DFT results

Q: What does SCAN give for a neutral Ag vacancy in AgReO4 in I41/a (48-atom cell)?
A: The net magnetic moment of the simulation cell (spin only) is 1 μ_B and the max. atomic spin moment ms is 0.119 μ_B.

Task: estimate the DFT (PBE) result for the (100) NiRuSi4 surface in C2/m (slab thickness = 18.8 Å).
Answer: mean nearest-neighbour distance 2.341 Å, vertical distance between the film's topmost and bottommost nuclei 17.07 Å and closest atom–atom distance 2.293 Å

Task: estimate the DFT (PBEsol) result for a film with its surfaces parallel to the (100) planes of RhGe (around 9 angstroms thick, outermost germanium swapped out for antimony).
Answer: work function φ 4.5 eV

Q: What does DFT (PBEsol) give for the (110) surface of Al2MnCu in P4/mmm (4.0 Å film)?
A: The mean nearest-neighbour distance is 2.507 Å, the vertical distance between the film's topmost and bottommost nuclei is 2.202 Å and the closest atom–atom distance is 2.487 Å.